Computed values

At the DFT (r2SCAN) level, trigonal Hf-Ta-Sn compound Hf3TaSn2 in P-3m1 shows a c33 of 250.3 GPa, a c44 of 35.86 GPa, a VRH Poisson's ratio of 0.349, a polycrystalline longitudinal elastic wave velocity v_l of 3.911 km/s, a v_t (polycrystal) of 1.883 km/s and a Debye temperature from elastic constants of 230.0 K.
At the DFT (r2SCAN) level, CaB2GeO6 in R-3 shows a c33 of 164.2 GPa, a c44 of 54.49 GPa, a VRH Poisson's ratio of 0.276, a polycrystalline longitudinal elastic wave velocity v_l of 8.003 km/s, a v_t (polycrystal) of 4.449 km/s and a Debye temperature from elastic constants of 683.5 K.
At the DFT (PBEsol) level, Sr5Bi2OSe in P4/mmm shows a c33 of 81.90 GPa, a c44 of 21.58 GPa, a VRH Poisson's ratio of 0.234, a polycrystalline longitudinal elastic wave velocity v_l of 3.711 km/s, a v_t (polycrystal) of 2.186 km/s and a Debye temperature from elastic constants of 228.9 K.
At the DFT (r2SCAN) level, trigonal Co-Cu-Al compound CoCu3Al6 in P3m1 shows a c33 of 304.5 GPa, a c44 of 87.79 GPa, a VRH Poisson's ratio of 0.212, a polycrystalline longitudinal elastic wave velocity v_l of 7.172 km/s, a v_t (polycrystal) of 4.335 km/s and a Debye temperature from elastic constants of 589.4 K.